Simulation summary

When a Mn<sub>Ge</sub> center in zinc-blende GeSi is calculated with DD-RSH-CAM (remark: less sure for a partly filled d or f shell; this method missed its lab check), the (0/-1) thermodynamic transition level above the valence band edge is 0.44 eV and the (0/-1) thermodynamic transition level below the conduction band edge is 0.57 eV.

We ran DFT-r2SCAN on H_O (one H on an O site) in amorphous In-Sn-Zn oxide with In:Sn:Zn = 3:1:2 (charge: +1, H–Sn bond: 1.80 Å, H–In bond: 2.35 Å, nearest O to H: 2.65 Å) (remark: a learned potential made the glass; this method's wavenumbers just missed their lab check) and found that its frequency of the highest harmonic H mode is 1530 1/cm and its net Bader charge of H is -0.41 e.

When the gas-phase reaction CH3CH(CH3)CH2CH(CH3)CH3 → CH3CH(CH2)CH3 + CH3CHCH3 is calculated with rev-vdW-DF2//PBE0-D3(BJ), the 298 K enthalpy of reaction is 345.3 kJ/mol.

When FE Hf<sub>0.5</sub>Zr<sub>0.5</sub>O<sub>2</sub>(001) (Pca2_1) between Co-terminated CoSi<sub>2</sub>(001) plates with no voltage across them (8 cation planes thick, ordered alloy, fluorite-type CoSi2 strained to fit the film, abrupt single-domain model, polarization counted from cubic fluorite, polarized from bottom to top, with one O moved from the film's outermost layer into the electrode at the bottom interface, one per 53 Å², neutral cell, planes counted from the interface that the polarization points away from) is calculated with r²SCAN+rVV10 (remark: not checked against measurements; the electrode is strained by up to 5.1%), the PDOS of cation plane 1 at the Fermi level is 0.063 per eV per cation, the PDOS of cation plane 2 at the Fermi level is 0.0044 per eV per cation, the PDOS of cation plane 3 at the Fermi level is 0.00047 per eV per cation, the PDOS of cation plane 4 at the Fermi level is 3.1e-05 per eV per cation, the PDOS of cation plane 5 at the Fermi level is 3.9e-05 per eV per cation and the PDOS of cation plane 6 at the Fermi level is 0.00053 per eV per cation.

When an In atom (neighbours O at 2.08, 2.09, 2.12 and 2.50 Å; H at 1.92 Å; nearest metal Ga at 3.21 Å; 1.92 Å from the defect) at an O vacancy holding one H (charge +1; as H on metal; the missing O was bonded to 3 In; nearest metals In at 2.2 Å, In at 2.2 Å, In at 3.0 Å, Zn at 3.2 Å and In at 3.7 Å) in amorphous InGaZnO<sub>4</sub> with a low mass density of 4.75 g cm⁻³ is calculated with DFT-r2SCAN (remark: not checked against measurements; a learned potential made the glass; without the cell's charged background, about 0.2 eV higher per unit of positive charge; with the core hole its sign may differ), the ΔE<sub>B</sub>(In 1s, initial state) with respect to the pristine-film In average is 0.56 eV and the initial-state contribution to the In 1s binding energy shift, referenced to the same atom with no defect present is 0.58 eV.

When the 71° mixed 1/2⟨111⟩ dislocation in W [Im-3m] (dislocation with b = 1/2⟨111⟩ lying along ⟨111⟩ in the (110) slip plane, periodic dipole model, 22 Å between cores) is calculated with RPBE on PBEsol geometries (remark: not checked against measurements), the line energy of the dislocation, sum of core energy and elastic strain energy is 1.991 eV/Å.

We ran transition-state theory on ωB97M-V//r²SCAN+rVV10 on H2O adsorbed on a full inhibitor layer of butanal (bound by butanal + H* → C4H9O*; 3.0 per nm²) on hydroxylated m-ZrO<sub>2</sub>(-111) with 4.5 × 10¹⁴ bridging OH/cm² (1.33 nm² supercell) (remark: r2SCAN+rVV10 missed its lab check on layers' densities and losses) and found that its Arrhenius E<sub>a</sub> for molecular desorption at 250 °C is 1.22 eV, its lg(k<sub>des</sub>/s⁻¹), molecular desorption, T = 150 °C is 2.3, its lg(k<sub>des</sub>/s⁻¹), molecular desorption, T = 250 °C is 5.1, its lg(k<sub>des</sub>/s⁻¹), molecular desorption, T = 350 °C is 6.9 and its lg(k<sub>des</sub>/s⁻¹), molecular desorption, T = 450 °C is 8.3.

We ran PBEsol ΔSCF on HSE06 geometries on an O atom (bonded to 2 Si at 1.63 to 1.68 Å with an angle of 121°; 3.3 Å from the defect's centre; 0.5 Å into the Si from the interface) at a Si dangling bond (backed by three Si, a model of the Pb1 centre) (charge 0; spin moment 1 μB; 1.1 Å into the Si from the interface) in a stack of SiO2 on Si(001) under 1.5% biaxial tension (remark: atoms' shifts narrowly missed their lab check; one small model of the interface) and found that its O 1s ΔBE, initial-state part (with defect minus without, same atom) is 0.00 eV and its final-state contribution to the O 1s core-level shift relative to the same atom without the defect is -0.02 eV.

We ran LDA on r²SCAN geometries on the (111) ISF in GaP [F-43m] (ε<sub>zz</sub> = +3% (z ∥ plane normal), enthalpy at the corresponding fixed σ<sub>zz</sub>) (remark: not checked against measurements) and found that its planar fault energy is 27.9 mJ/m².

We ran ωB97M-V/SMD//B3LYP-D4 on the intermediate in the aqueous cleavage of the Si-C bond of SiF3-CH3 (a cluster model of a low-k organosilicate) by OH⁻ (no further explicit waters, etchant at 1 mol/L, associative path; at this point: adduct) and found that its Wiberg bond order between the central Si and the leaving C is 0.76, its q<sub>IAO</sub>(central Si) is 1.91 e, its leaving-carbon IAO charge is -0.95 e and its Wiberg bond index of the newly formed Si–O bond is 0.71.

We ran transition-state theory on r²SCAN+rVV10 on the reaction O-H* + AlMe2(OiPr) → O-AlMe(OiPr)* + CH4 (AlMe2(OiPr) = isopropoxodimethylaluminium) at a full inhibitor layer of (dimethylamino)trimethylsilane (bound by SiMe3(NMe2) + H* → SiC3H9* + C2H7N; 2.7 per nm²), less one molecule per cell, on a-Al<sub>2</sub>O<sub>3</sub> with a surface OH coverage of 7.2 per nm² (1.11 nm² supercell, gas pressure 10 Pa) (remark: not checked against measurements; one patch of a glass that a learned potential made; the slab has a lower form; with estimated vibrations) and found that its log10 of the frequency factor for reaction of the adsorbed molecule in s⁻¹ at 250 °C is 13.9 and its common logarithm of the forward reaction rate coefficient (per second, from the adsorbed state) at 250 °C is 7.8.

When a single gas-phase pair of neutral Si and P atoms (lowest state found, a positive value means P is the positive end of the dipole) is calculated with scalar-relativistic r²SCAN, the dipole moment μ at an interatomic distance of 0.4 Å is 0.11 D, the dipole moment μ at an interatomic distance of 0.45 Å is -0.40 D, the dipole moment μ at an interatomic distance of 0.5 Å is -0.14 D, the dipole moment μ at an interatomic distance of 0.6 Å is -0.13 D, the dipole moment μ at an interatomic distance of 0.7 Å is -0.08 D and the dipole moment μ at an interatomic distance of 0.8 Å is 0.00 D.

When a Zn atom (bonded to 4 O; 3.66 Å from the defect) at an O vacancy (charge +2; the missing O was bonded to 1 In, 1 Ga and 2 Zn; nearest metals Zn at 1.9 Å, Ga at 2.0 Å, In at 2.0 Å, Zn at 2.7 Å and Zn at 3.7 Å) in amorphous In-Ga-Zn-O (In:Ga:Zn = 2:1:1) is calculated with LAK on r²SCAN geometries (remark: such values missed their lab check; a learned potential made the glass; includes a lasting rearrangement of the glass), the ⁶⁷Zn quadrupole coupling C_Q (eQV_zz/h) is 32.6 MHz.

We ran HSE06 on r²SCAN geometries on InAs:Se (F-43m, [Se] = 1.1×10²¹ cm⁻³, 6.25% of the As sublattice) (neutral dopants in a periodic supercell, lattice constants fixed at the undoped r2SCAN+rVV10 values, without SOC) (remark: this method missed its lab check; the sampled k-points may miss some valleys) and found that its Fermi energy measured from the top of the valence band is 1.836 eV, its energy upshift ΔE of the fundamental absorption edge is 1.572 eV, its optical effective mass of the conduction electrons is 0.248 m_0 and its unscreened free-carrier plasma energy is 2.49 eV.

We ran r²SCAN-D4/SMD//B3LYP-D4 on the aqueous SiH<sub>3</sub>-H + H2O reaction (Si-H cleavage) (3 additional explicit water molecules, pure water, direct pathway without an adduct) (remark: this method missed its lab check) and found that its Gibbs free energy of the reactant complex relative to the separated reactants at 25 °C is 16.5 kJ/mol, its ΔG‡ vs. separated reactants (Si–O formation, Si–H cleavage, 4 H transfers, 25 °C) is 110.5 kJ/mol and its Gibbs free energy of the product complex relative to the separated reactants at 25 °C is -45.3 kJ/mol.

When a wurtzite-type Al<sub>0.67</sub>Sc<sub>0.33</sub>N(0001) capacitor with Ti-terminated TiN(111) electrodes at zero bias (film thickness 8 cation planes, less abundant cation ordered in zigzag chains, rock-salt-structured TiN strained in-plane to match the film, atomically sharp interfaces, single-domain state) is calculated with self-consistent HSE06 on r²SCAN+rVV10 geometries (remark: the same calculation in HSE06 missed its lab check; the electrode is strained by up to 5.6%; a hybrid is unreliable in the metal), the n-type SBH (polarization away from the interface) is 1.02 eV, the n-type Schottky barrier with polarisation pointing towards the interface is 2.18 eV, the depth of the valence-band maximum below the electrode Fermi level (P away from the interface) is 3.30 eV and the φ<sub>Bp</sub> at the interface where P points from the film into the electrode is 2.14 eV.